HSE06 predicts that NbCuNi6 [Cmmm] (-3% biaxial strain in the (001) plane) has a volume of 11 Å³/atom.
GGA-PBEsol predicts that tetragonal Mg1 Se2 Te3 Zn4 [I-4m2, #119] (+2.4% uniaxial strain along [001]) has a volume of 27 Å³/atom.
HSE06 predicts that cubic Co1 Cr1 Fe1 Pb1 [F-43m, #216] (remark: doubtful) has a volume of 18 Å³/atom.
GGA-PBEsol predicts that PbSc2SnO6 [R3] has a volume of 13 Å³/atom.
PBE0-1/3+SOC predicts that tetragonal Se4 V1 Y1 [I41/a, #88] has a volume of 25 Å³/atom.
r²SCAN+rVV10+SOC predicts that monoclinic K1 S1 Tl1 [P21/m, #11] has a volume of 30 Å³/atom.
HSE06 predicts that tetragonal Mo2 Ta3 W1 [P4/mmm, #123] has a volume of 17 Å³/atom.
PET-OMAD-S (machine-learned potential) gives monoclinic Al3 As1 P1 Sb1 [Cm, #8] a volume of 24 Å³/atom.